dissociative attachment process e + PO$_2$Cl → O + POCl⁻ in the gas phase by ωB97M-V//ωB97X-D3(BJ) (remark: not checked against measurements) → thermochemical threshold energy at 0 K 3.50 eV
amorphous HfO2 with 6.7 OH per nm², recoil ejection of OH from the surface, T = 0 K, supercell area 1.19 nm², outward normal recoil of the whole OH species, with its O atom 0.54 Å deeper than the topmost atom and 1 O–Hf bond to the surface by r2SCAN meta-GGA (remark: a learned potential made the glass) → length of its O-Hf bond to the surface (before the kick) 2.02 Å, O-H bond length within the group (before the kick) 0.96 Å, total Bader charge of the group (before the kick) -0.69 e, Bader charge of the kicked O (before the kick) -1.30 e, mean Bader charge of the Hf bonded to it (before the kick) 2.65 e
the gas-phase dissociation SbS⁺ → Sb⁺ + S by ωB97M-V//ωB97X-D3(BJ) (remark: not checked against measurements; an atom's spin-orbit lowering may be too small) → dissociation energy at 0 K 4.45 eV
SiO$_2$ (amorphous), one Kr atom, passing through a ring of 8 Si and 8 O at one periodic cell's bottleneck, centred 2.05 Å from the nearest atom of the undisturbed structure, closest contact 2.69 Å between Kr of the gas and O of the glass by PBE0-D3(BJ) on r2SCAN+rVV10 geometries (remark: not checked against measurements; a learned potential made the glass) → barrier to permeation (highest point of the easiest path through the glass, relative to the free gas) 1.62 eV, barrier to diffusion (highest point of the easiest path through the glass, relative to the lowest site) 1.93 eV
loss of one O atom from adsorbed MoOF$_3$ to the Mo(321) surface, leaving MoF$_3$* and O* by harmonic transition-state theory on RPBE//rev-vdW-DF2 → log10 of the forward rate constant in s⁻¹ (200 °C) 8.8, log10 of the forward rate constant in s⁻¹ (300 °C) 9.6, log10 of the forward rate constant in s⁻¹ (400 °C) 10.1, log10 of the backward rate constant in s⁻¹ (300 °C, per site at unit coverages) 5.0
CH$_2$NH* dissociation to CH$_2$* and NH* on the silicon-terminated (021) surface of C49-phase TiSi$_2$ (a < c < b setting) by rev-vdW-DF2 (remark: this method missed its lab check) → energy of the transition state relative to the gas-phase reactant -1.14 eV
cubic boron monoarsenide (space group No. 216), Na in an interstitial position, net charge +1 e by r2SCAN meta-GGA → on-site force constant of Na (in any direction) 16.1 eV/Å²
elementary step CCN* + * → C2* + N* on TaSi$_2$(10$\bar{1}$2) with Si termination by rev-vdW-DF2 → C-N distance in the transition state (breaking bond) 1.83 Å, magnitude of the transition state's imaginary frequency (rigid slab) 465 cm-1, net Bader charge on the adsorbate in the transition state -3.44 e, zero-point correction to the forward barrier -0.07 eV
pristine Cu(111), full inhibitor layer of ethanethiol (bound by EtSH → C2H5S* + ½ H2), 1.48 nm² supercell, coverage of 6.1 molecules/nm² by optB88-vdW//r2SCAN+rVV10 (remark: r2SCAN+rVV10 missed its lab check on layers' densities and losses) → mean reaction energy per molecule -1.17 eV, reaction energy of putting back the most weakly held molecule -1.28 eV
amorphous In-Ga-Zn oxide (In:Ga:Zn = 4:2:3), O atom (bonded to 2 In and 2 Ga at 1.89 to 2.42 Å), defect-free, quenched sample 4 by r2SCAN with semicore states (remark: such values missed their lab check; a learned potential made the glass) → quadrupole coupling C_Q of ¹⁷O -2.11 MHz
SiH2I2 adsorbed on bare Si(100), with buckled dimers (p(2×2)), coverage 0.85 per nm², intact by rev-vdW-DF2//r2SCAN+rVV10 (remark: the same calculation in r2SCAN+rVV10 missed its lab check; at best metastable, as a reacted form is lower in r2SCAN+rVV10) → adsorption energy (negative if bound) -0.80 eV
gas-phase dissociative electron attachment e⁻ + BCl3(NMe3) → BCl2(NMe3)⁻ (as loosely held pieces) + Cl by r2SCAN-D4//ωB97X-D3(BJ) (remark: not checked against measurements) → thermochemical threshold energy at 0 K 4.85 eV
tetragonal (P42/nmc) HfO2 with Mn on 9.38% of the cation sites and compensating vacancies on 4.69% of the O sites, stress-free, one quasi-random Hf29Mn3O61 cell by r2SCAN+rVV10 (remark: this method missed its lab check; the tetragonal cell is distorted, and is tetragonal only on average) → mean static permittivity (at fixed strain) 24.5, lowest principal static permittivity (at fixed strain) 22.9, middle principal static permittivity (at fixed strain) 24.8, highest principal static permittivity (at fixed strain) 25.7
gas-phase DEA channel Ru(CO)$_2$(NH$_3$) + e⁻ → Ru(CO)(NH$_3$)⁻ + CO by CCSD(T)//ωB97X-D3(BJ) (remark: not checked against measurements; spin-contaminated) → thermochemical threshold energy at 0 K 1.20 eV
elemental rhodium (space group No. 225) by r2SCAN meta-GGA (remark: not checked against measurements) → bulk ballistic conductance per area at 300 K (along [001]) 2.38 ×10¹⁵ S/m²
an isolated pair of neutral Cl and Cd atoms, lowest electronic state found, relative to the separate atoms by scalar-relativistic LDA (remark: not checked against measurements) → interaction energy (0.7 Å apart) 515.1 eV, interaction energy (0.8 Å apart) 305.3 eV, interaction energy (0.9 Å apart) 185.7 eV, interaction energy (1 Å apart) 116.9 eV, interaction energy (1.1 Å apart) 75.60 eV, interaction energy (1.2 Å apart) 49.41 eV
the gas-phase dissociative electron attachment e⁻ + nPrCHO → CH3CH2CH2CO⁻ + H, parent molecule: butanal by B2GP-PLYP-D3(BJ)//ωB97X-D3(BJ) (remark: not checked against measurements) → thermochemical threshold energy at 0 K 3.36 eV
gaseous Hf(SH), name: (sulfanyl)hafnium by CCSD(T)//ωB97X-D3(BJ) (remark: not checked against measurements) → anion vertical detachment energy (the anion is rearranged) 2.08 eV
the gas-phase reaction Ru(PF3)5 → Ru(PF3)4 + PF3 by a collision-limit estimate on ωB97M(2)//PBE0-D3(BJ) (remark: not checked against measurements) → log10 of an upper bound on the high-pressure rate constant in s⁻¹ (200 °C) -1.2, log10 of an upper bound on the high-pressure rate constant in s⁻¹ (300 °C) 2.5, log10 of an upper bound on the high-pressure rate constant in s⁻¹ (400 °C) 5.1
Si$_{32}$C$_{16}$O$_{48}$H$_{32}$ model of organosilicate glass (SiCOH) in which one bridge in four is CH$_2$, one N2 molecule, bottleneck in one cell, ring of 9 Si + 3 C + 6 O, center 0.67 Å from the closest atom of the pristine glass, closest contact d(N–H) = 2.25 Å by rev-vdW-DF2 on r2SCAN+rVV10 geometries (remark: not checked against measurements; the glass is a bond-switching model) → barrier to permeation (highest point of the easiest path through the glass, relative to the free gas) 1.10 eV, barrier to diffusion (highest point of the easiest path through the glass, relative to the lowest site) 1.35 eV
a-Al$_2$O$_3$ functionalized with OH at 7.2 groups/nm², B atom (bonded to 3 F, and to O of the surface) of intact adsorbed BF3, adsorbate coverage of 0.90 per nm² by r2SCAN ΔSCF on r2SCAN+rVV10 geometries (remark: not checked against measurements; one small patch, and a learned potential made the glass; the surface is metastable, as it has a lower form; a bond of the surface opens) → core-level B 1s binding-energy shift (relative to B bonded to 3 F in gaseous BF3) -3.22 eV, initial-state part of the B 1s shift (relative to B bonded to 3 F in gaseous BF3) -1.27 eV, final-state (screening) part of the B 1s shift (relative to B bonded to 3 F in gaseous BF3) -1.95 eV
Ta-O bond breaking by NH$_3$(aq) in Ta$_2$O$_5$ modeled as a TaO(OH)$_2$-OTaO(OH)$_2$ cluster, 3 additional explicit H₂O, etchant at 1 mol L⁻¹, path starting with binding of the new group at the metal center by ωB97M-V/SMD//B3LYP-D4 (remark: this method missed its lab check; includes the metal's uptake of water; the metal may hold too few waters; forms with a further bridge, which can be much lower, were left out) → Gibbs energy of the reactant complex relative to the separated reactants (25 °C) -79.2 kJ/mol, Gibbs energy of the first transition state relative to the separated reactants (Ta-N forms, 25 °C) -20.1 kJ/mol, Gibbs energy of the intermediate relative to the separated reactants (with the bond whole and a new group other than water on the metal, 25 °C) -82.7 kJ/mol, Gibbs energy of the second transition state relative to the separated reactants (Ta-O breaks, 25 °C) -15.3 kJ/mol, Gibbs energy of the product complex relative to the separated reactants (25 °C) -48.6 kJ/mol
wurtzite GaN with 50% Sc on the cation sublattice, (0001) film, ε$_{xx}$ = ε$_{yy}$ = +2%, single SQS cell (Ga$_{24}$Sc$_{24}$N$_{48}$), lowest unconstrained switching pathway found, 48 f.u. switched by r2SCAN meta-GGA (remark: not checked against measurements) → switching barrier 46.0 meV per formula unit
formation of cyclo[CH$_2$CH$_2$CH$_2$CH$_2$CHCH]* and H* from cyclo[CH$_2$CH$_2$CH$_2$CH$_2$CH$_2$CH]* on the W(110) facet by RPBE//rev-vdW-DF2 (remark: not checked against measurements) → reaction energy (each species adsorbed separately) -0.56 eV
gaseous HfOBr, name: bromooxohafnium by ωB97M-V//ωB97X-D3(BJ) → change in the cation's energy on relaxing from the neutral's geometry -0.12 eV, change in the anion's energy on relaxing from the neutral's geometry -0.08 eV
gas-phase ligand exchange Mo(CH2CHCH2)Cp(CO)2 + BH3 → MoHCp(CO)2 + BH2CH2CHCH2 by r2SCAN-D4//ωB97X-D3(BJ) (remark: not checked against measurements) → transition-state enthalpy at 298 K (relative to the separated reactants, singlet path, step 1 of 2) 34.7 kJ/mol
freestanding (010)-oriented monoclinic ZrO$_2$ (P21/c) thin film with a thickness of 6 cation layers, 2×1 lateral cell, bare surfaces by HSE06 on r2SCAN+rVV10 geometries (remark: not checked against measurements) → surface energy (mean of both faces) 1.30 J/m², energy relative to the bulk monoclinic (P21/c) phase 361.3 meV per cation, magnitude of the difference between its faces' vacuum levels 0.00 eV
GeSi3 (space group P-4m2), Ca on Si's site, an ordered alloy, on the 2g site with 2 Si + 2 Ge neighbours at a mean 2.38 Å by r2SCAN meta-GGA → distance from the Ca atom to its nearest neighbour, Si (charge -1) 2.85 Å, displacement of the Ca atom from the lattice site (charge -1) 0.92 Å, distance from the Ca atom to its nearest neighbour, Si (charge -2) 2.83 Å, displacement of the Ca atom from the lattice site (charge -2) 1.01 Å
diamond-cubic germanium, divacancy, at the measured lattice, charge -3, spin 1/2, about C1 symmetry, nucleus: Ge with 4 Ge at 2.46 to 2.52 Å, 5.63 Å from the atom with the most spin by HSE06 hybrid DFT (remark: probably depends on the cell's size; sensitive to the k-mesh; rough, as it's sensitive to the k-mesh; the isotropic part lacks core polarization) → principal ⁷³Ge hyperfine value (smallest in size) -20.7 MHz, principal ⁷³Ge hyperfine value (middle in size) -21.6 MHz, principal ⁷³Ge hyperfine value (largest in size) -27.2 MHz
amorphous InGaZnO4, Zn atom (bonded to 4 O at 1.84 to 2.06 Å), defect-free, quenched sample 1 by r2SCAN meta-GGA (remark: such values missed their lab check; a learned potential made the glass) → quadrupole coupling C_Q of ⁶⁷Zn -27.5 MHz, field-gradient asymmetry η 0.73
the aqueous cleavage of the Si-Si bond of Si(OH)3-SiH3 (a cluster model of silicon) by OH⁻, no further explicit waters, etchant at 1 mol/L, associative path by ωB97M-V/SMD//B3LYP-D4 (remark: this method missed its lab check; with so few waters the separated reactants lie too high, so the etchant seems too reactive) → electronic energy of the reactant complex relative to the separated reactants -90.7 kJ/mol, electronic energy of the first transition state relative to the separated reactants (Si-O forms) -42.9 kJ/mol, electronic energy of the first intermediate relative to the separated reactants (adduct) -85.5 kJ/mol, electronic energy of the second transition state relative to the separated reactants (Si-Si breaks) -82.3 kJ/mol, electronic energy of the second intermediate relative to the separated reactants (with the bond broken and a new group on the center) -108.6 kJ/mol, electronic energy of the third transition state relative to the separated reactants (H transfer) -88.9 kJ/mol
gaseous dichlorobis(cyclopentadienyl)hafnium (HfCp2Cl2), Hf atom (bonded to 2 Cl and 10 C), molecule in vacuo by RPBE ΔSCF on r2SCAN+rVV10 geometries (remark: its lab check passed, but lacked some of these elements; its calibration, in a metal, may not carry over; less sure for a transition metal in a compound) → core-level Hf 4f7/2 binding energy (from the vacuum level, calibrated to one measured line) 21.94 eV